crystal, system, method, result
ligand-exchange intermediate for IrCl3(g) + SiH2Cl2(g) → IrHCl2(g) + SiHCl3(g), "triplet, whose only reacting bonds are the old Ir-Cl and the new Ir-H", ωB97X-D3(BJ), Ir-Cl distance (bond that the reaction breaks) 2.22 Å; Ir-Cl Mayer bond order (bond that the reaction breaks) 1.01; Si-H distance (bond that the reaction breaks) 1.97 Å; Si-H Mayer bond order (bond that the reaction breaks) 0.27; Ir-H distance (bond that the reaction forms) 1.61 Å; Ir-H Mayer bond order (bond that the reaction forms) 0.64
the gas-phase insertion IrCl3 + SiCl2 → Ir(SiCl3)Cl2, -, ωB97X-D3(BJ), Ir-Cl distance (reacting bond in the first reactant) 2.18 Å; Ir-Cl Mayer bond order (reacting bond in the first reactant) 1.14; Hirshfeld charge on the Ir in the first reactant 0.28 e